DFT results

compound & space group & case & theory & remark & result \\
\hline
HfMo$_2$N$_3$ (hafnium molybdenum nitride) & P6$_3$22 & (10-10) slab, 13.0 Å thin film & HSE & - & density of states N(E) averaged over approximately E$_F$ ± 0.2 eV 0.241 states/eV per atom \\
Ir$_2$Rh intermetallic & P-3m1 & (0001) slab, 19.8 Å thin film & r²SCAN & - & density of states N(E) averaged over approximately E$_F$ ± 0.2 eV 1.139 states/eV per atom \\
LaSnO & P4/nmm & (100) surface, 4.0 Å film & LDA & doubtful & density of states N(E) averaged over approximately E$_F$ ± 0.2 eV 0.241 states/eV per atom \\
WRhPt$_3$Ni intermetallic & Cmcm & (110) slab, 8.1 Å thin film & r²SCAN & - & density of states N(E) averaged over approximately E$_F$ ± 0.2 eV 0.957 states/eV per atom; spin polarization around the Fermi energy -16.90 %; largest local spin magnetic moment μ$_{spin}$ 0.977 μB \\
AgF3 & Pnma & (001) surface, 8.4 Å film & GGA-PBEsol & - & density of states N(E) averaged over approximately E$_F$ ± 0.2 eV 0.343 states/eV per atom \\
Ir$_5$Pt intermetallic & P4/mmm & - & N12 & - & density of states N(E) averaged over approximately E$_F$ ± 0.2 eV 1.089 states/eV per atom \\
Ru3NiAl6 & Amm2 & (010) surface, 6.5 Å film & HSE & - & density of states N(E) averaged over approximately E$_F$ ± 0.2 eV 0.465 states/eV per atom \\
LaFeSi$_2$ (lanthanum iron silicide) & R-3m & - & GGA-PBEsol & - & density of states N(E) averaged over approximately E$_F$ ± 0.2 eV 0.792 states/eV per atom; Fermi-surface average of v$_F$ 3.311 10⁵ m/s \\
BaSrZn$_2$SiSn & P3m1 & (11-20) slab, 6.7 Å thin film & GGA-PBEsol & - & density of states N(E) averaged over approximately E$_F$ ± 0.2 eV 0.577 states/eV per atom \\
MoCo$_8$ intermetallic & I4/mmm & - & PBEsol+SOC & doubtful & density of states N(E) averaged over approximately E$_F$ ± 0.2 eV 1.271 states/eV per atom; largest local spin magnetic moment μ$_{spin}$ 1.254 μB; largest absolute orbital contribution to an atom's magnetic moment 0.055 μB \\
monoclinic VTe2 & C2/m & sheet, 2 layers & r²SCAN+D3(BJ) & - & density of states N(E) averaged over approximately E$_F$ ± 0.2 eV 0.499 states/eV per atom; spin polarization around the Fermi energy 63.44 %; largest local spin magnetic moment μ$_{spin}$ 1.801 μB \\
Hf$_2$Mn$_3$Ge (hafnium manganese germanide) & P6$_3$/mmc & (10-10) slab, 8.5 Å thin film & HSE & - & density of states N(E) averaged over approximately E$_F$ ± 0.2 eV 0.530 states/eV per atom; spin polarization around the Fermi energy -36.23 %; largest local spin magnetic moment μ$_{spin}$ 4.123 μB \\